Calculations on a Hf-on-Zr substitution (site 2 of 3) in Zr3Al2 in P42/mnm (sublattice concentration 1/24) with rMS-RPBEl yield a DOS near EF (about ±0.4 eV) of 0.990 states/eV per atom.
Calculations on a Pt-on-Rh substitution in HfRh2Ga in I4/mmm (sublattice concentration 1/16) with BEEF-vdW yield a DOS near EF (about ±0.4 eV) of 0.322 states/eV per atom.
Calculations on a neutral Ta vacancy in Ta2NbB6 in P-31m (27-atom cell) with HISS yield a DOS near EF (about ±0.4 eV) of 0.189 states/eV per atom.
Calculations on Hf3Ir2Au3 in P-62m with hybrid DFT (HSE06) (remark: doubtful) yield a DOS near EF (about ±0.4 eV) of 0.364 states/eV per atom.